1. (100) TiVSi$_{2}$ surface (Immm), 5.1 Å slab: GGA-PBEsol density of states within about 0.2 eV of the Fermi energy 0.759 states/eV per atom
2. TiNbO$_{4}$, film, in (100) orientation,, film thickness ca. 13 Å, Miller indices {110} in the underlying tetragonal lattice, Se substitution at the outermost O positions: GGA-PBEsol density of states within about 0.2 eV of the Fermi energy 0.497 states/eV per atom, spin polarisation near the Fermi level 10.86 %, largest single-site spin moment (m$_{max}$) 0.109 μ_B
3. (311) fcc elemental magnesium surface, 8.1 Å slab: WC density of states within about 0.2 eV of the Fermi energy 0.477 states/eV per atom
4. (111) Cu3Au-type MnNi$_{3}$ surface, 8.1 Å slab: GGA-PBEsol density of states within about 0.2 eV of the Fermi energy 1.172 states/eV per atom, spin polarisation near the Fermi level -17.43 %, largest single-site spin moment (m$_{max}$) 3.420 μ_B
5. BaMg2, (10-10) film, about 11 Å thick: r²SCAN density of states within about 0.2 eV of the Fermi energy 0.900 states/eV per atom
6. MnFeB$_{2}$, film, in (100) orientation,, ~7 Å thick, indexed on the ordered crystal's axes, outermost Fe replaced by Ru: GGA-PBEsol density of states within about 0.2 eV of the Fermi energy 0.467 states/eV per atom, spin polarisation near the Fermi level -54.53 %, largest single-site spin moment (m$_{max}$) 2.519 μ_B
7. (110) AgPb surface (Pm-3m), 10.3 Å slab: GGA-PBE density of states within about 0.2 eV of the Fermi energy 0.516 states/eV per atom
8. MnP-type rhodium monogermanide: GGA-PBEsol density of states within about 0.2 eV of the Fermi energy 0.493 states/eV per atom
9. ZrSnS$_{2}$Se$_{2}$ (P2/m), 2D sheet, number of layers: 1: PBE+D3(BJ) (remark: doubtful) density of states within about 0.2 eV of the Fermi energy 0.124 states/eV per atom
10. (010) WMo surface (Cmmm), 4.5 Å slab: GGA-PBEsol density of states within about 0.2 eV of the Fermi energy 1.007 states/eV per atom
11. (100) Hf$_{3}$Ge$_{2}$ surface (P4/mbm), 3.5 Å slab: DFT-LDA density of states within about 0.2 eV of the Fermi energy 1.288 states/eV per atom
12. α-CTa2 (P-3m1): GGA-PBE density of states within about 0.2 eV of the Fermi energy 0.230 states/eV per atom, mean carrier speed at the Fermi energy 4.485 10⁵ m/s
13. (001) rocksalt hafnium(III) nitride surface, 8.9 Å slab: DFT-LDA density of states within about 0.2 eV of the Fermi energy 0.447 states/eV per atom
14. SnCuO$_{2}$ (P4mm), 2D sheet, 3-layer slab: PBE+D3(BJ) (remark: doubtful) density of states within about 0.2 eV of the Fermi energy 0.382 states/eV per atom
15. Co (Fm-3m), (001) surface, 14.0 Å film: GGA-PBEsol density of states within about 0.2 eV of the Fermi energy 1.159 states/eV per atom, spin polarisation near the Fermi level -74.24 %, largest single-site spin moment (m$_{max}$) 1.799 μ_B
16. MnP-type ruthenium monoarsenide: GGA-PBEsol density of states within about 0.2 eV of the Fermi energy 0.656 states/eV per atom